* amorphous Ga-Zn oxide (Ga:Zn = 5:1), Ga atom (with a share of the trapped electrons; neighbours O at 1.89, 1.95, 2.01 and 2.06 Å; nearest metal Ga at 2.48 Å; 1.63 Å from the defect) at an O vacancy with one H 2.9 Å away (charge -1; as H on metal; the missing O was bonded to 3 Ga; the metals nearest to the vacant site are Ga at 1.6 Å, Ga at 1.6 Å, Ga at 2.1 Å, Ga at 3.4 Å and Ga at 3.4 Å): LAK on r²SCAN geometries (remark: such values missed their lab check; a learned potential made the glass; metals trap two of the electrons) ⁷¹Ga quadrupole coupling C_Q (eQV_zz/h) 20.5 MHz, asymmetry parameter η of the electric field gradient tensor 0.79
* Ga-Zn-O in the amorphous phase (Ga:Zn at. ratio 2:1), Ga atom (bonded to 4 O; 2.36 Å from the defect) at interstitial H (charge -1; as a hydroxyl; nearest metals Ga at 2.4 Å, Ga at 2.6 Å, Ga at 2.8 Å, Ga at 2.9 Å and Ga at 3.1 Å): HSE06 on r²SCAN geometries (remark: such values missed their lab check; a learned potential made the glass; metals trap two of the electrons) ⁷¹Ga quadrupole coupling C_Q (eQV_zz/h) -13.7 MHz
* In-Ga-O in the amorphous phase (In:Ga at. ratio 1:2), Ga atom (bonded to 5 O at 1.85 to 2.05 Å), quenched sample no. 3, free of defects: LAK on r²SCAN geometries (remark: such values missed their lab check; a learned potential made the glass) ⁷¹Ga quadrupole coupling C_Q (eQV_zz/h) 26.2 MHz